DFT results

According to r²SCAN, CoVS$_{2}$ in Pnma, orthorhombic has a magnetisation of 0.005 T and a spin polarisation at Fermi level of 90 %.